the reaction IrO(Me-amd)* → Ir(Me-amd)* + O* on Ir(111), Me-amd: N,N'-dimethylacetamidinate by harmonic transition-state theory on r2SCAN+rVV10//rev-vdW-DF2 (remark: the same calculation in rev-vdW-DF2 missed its lab check on barriers; the barrier may be far too high, as the path may not begin at the reactant's lowest pose) => log10 of the forward rate coefficient in s⁻¹ at 200 °C 1.8, log10 of the forward rate coefficient in s⁻¹ at 300 °C 4.0, log10 of the forward rate coefficient in s⁻¹ at 400 °C 5.6, log10 of the backward rate constant in site⁻¹ s⁻¹ at 300 °C and unit coverages 5.4
CH3CH2CH2CH2* → CH3CH2CH2CH* + H* on Rh(111) by harmonic transition-state theory on r2SCAN+rVV10//rev-vdW-DF2 (remark: the same calculation in rev-vdW-DF2 missed its lab check on barriers; the slab's lower magnetic state isn't used) => log10 of the forward rate coefficient in s⁻¹ at 200 °C 10.4, log10 of the forward rate coefficient in s⁻¹ at 300 °C 10.9, log10 of the forward rate coefficient in s⁻¹ at 400 °C 11.2, log10 of the backward rate constant in site⁻¹ s⁻¹ at 300 °C and unit coverages 6.7
reaction MoCp(CO)* → Mo(Cp)* + CO* on Mo(321) by harmonic transition-state theory on RPBE//rev-vdW-DF2 (remark: the barrier may be far too high, as the path may not begin at the reactant's lowest pose) => log10 of the forward rate coefficient in s⁻¹ at 200 °C 0.3, log10 of the forward rate coefficient in s⁻¹ at 300 °C 2.4, log10 of the forward rate coefficient in s⁻¹ at 400 °C 3.9, log10 of the backward rate constant in site⁻¹ s⁻¹ at 300 °C and unit coverages 9.4
CH3C(C)CHC(C)CH* + O* -> CH3C(C)CHC(C)C* + OH* on Ru (0001) by harmonic transition-state theory on RPBE//rev-vdW-DF2 => log10 of the forward reaction rate per site in s⁻¹ at unit coverages and 200 °C -4.0, log10 of the forward reaction rate per site in s⁻¹ at unit coverages and 300 °C -1.0, log10 of the forward reaction rate per site in s⁻¹ at unit coverages and 400 °C 1.1, log10 of the backward rate constant in site⁻¹ s⁻¹ at 300 °C and unit coverages 4.6
H loss from adsorbed CHOH to give COH* and H* on β-Mo2N(001) with Mo/N termination by harmonic transition-state theory on RPBE//rev-vdW-DF2 (remark: the program warned about an electronic state; only an estimate, as no saddle converged) => log10 of the forward rate coefficient in s⁻¹ at 200 °C 11.4, log10 of the forward rate coefficient in s⁻¹ at 300 °C 11.7, log10 of the forward rate coefficient in s⁻¹ at 400 °C 11.9
reaction SiH3SiH2* → SiH3* + SiH2* on Mo/Si-terminated tetragonal MoSi2(110) by harmonic transition-state theory on optB88-vdW//rev-vdW-DF2 (remark: the same calculation in rev-vdW-DF2 missed its lab check on barriers; an adsorbate has partly split) => log10 of the forward rate coefficient in s⁻¹ at 200 °C 7.8, log10 of the forward rate coefficient in s⁻¹ at 300 °C 8.7, log10 of the forward rate coefficient in s⁻¹ at 400 °C 9.4
surface reaction TiCl_ad → Ti_ad + Cl_ad on the Al termination of γ-TiAl(110) by harmonic transition-state theory on RPBE//rev-vdW-DF2 (remark: may include the slab's own magnetism) => log10 of the forward rate coefficient in s⁻¹ at 200 °C 1.4, log10 of the forward rate coefficient in s⁻¹ at 300 °C 3.3, log10 of the forward rate coefficient in s⁻¹ at 400 °C 4.6, log10 of the backward rate constant in site⁻¹ s⁻¹ at 300 °C and unit coverages 12.4
Pt(CH3)2(CO)2(a) + H(a) → Pt(CH3)(CO)2(a) + CH4(a) step at the silicon-terminated (011) plane of PtSi (indexed with b < a < c) by harmonic transition-state theory on RPBE//rev-vdW-DF2 => log10 of the forward reaction rate per site in s⁻¹ at unit coverages and 200 °C 0.3, log10 of the forward reaction rate per site in s⁻¹ at unit coverages and 300 °C 2.6, log10 of the forward reaction rate per site in s⁻¹ at unit coverages and 400 °C 4.2, log10 of the backward rate constant in site⁻¹ s⁻¹ at 300 °C and unit coverages -5.2
CH3C(N)NC* dissociation into CH3CN* and CN* on the Al/Co-terminated CoAl(110) surface by harmonic transition-state theory on optB88-vdW//rev-vdW-DF2 (remark: the same calculation in rev-vdW-DF2 missed its lab check on barriers; the program warned about an electronic state) => log10 of the forward rate coefficient in s⁻¹ at 200 °C 4.7, log10 of the forward rate coefficient in s⁻¹ at 300 °C 6.2, log10 of the forward rate coefficient in s⁻¹ at 400 °C 7.2
formation of Al(N(CH3)2)* and acac* from Al(N(CH3)2)(acac)* on the Al/Rh-terminated (110) facet of RhAl, acac: acetylacetonate by harmonic transition-state theory on r2SCAN+rVV10//rev-vdW-DF2 (remark: the same calculation in rev-vdW-DF2 missed its lab check on barriers; DFT didn't follow the whole path) => log10 of the forward rate coefficient in s⁻¹ at 200 °C -1.9, log10 of the forward rate coefficient in s⁻¹ at 300 °C 1.0, log10 of the forward rate coefficient in s⁻¹ at 400 °C 3.0, log10 of the backward rate constant in site⁻¹ s⁻¹ at 300 °C and unit coverages 10.9
SiCl2N(CH3)2_ads → SiClN(CH3)2_ads + Cl_ads step on the Ru/Si-terminated surface of CsCl-type RuSi(110) by harmonic transition-state theory on rev-vdW-DF2 (remark: this method missed its lab check on barriers) => log10 of the forward rate coefficient in s⁻¹ at 200 °C 7.9, log10 of the forward rate coefficient in s⁻¹ at 300 °C 8.9, log10 of the forward rate coefficient in s⁻¹ at 400 °C 9.6, log10 of the backward rate constant in site⁻¹ s⁻¹ at 300 °C and unit coverages 9.8
SiBr3I* → SiBr2I* + Br* on the Si-terminated C54-TiSi2(111) surface by harmonic transition-state theory on rev-vdW-DF2 (remark: this method missed its lab check on barriers) => log10 of the forward rate coefficient in s⁻¹ at 200 °C 9.2, log10 of the forward rate coefficient in s⁻¹ at 300 °C 9.8, log10 of the forward rate coefficient in s⁻¹ at 400 °C 10.2, log10 of the backward rate constant in site⁻¹ s⁻¹ at 300 °C and unit coverages -0.6, reactive sticking coefficient at 300 °C (log10) -3.0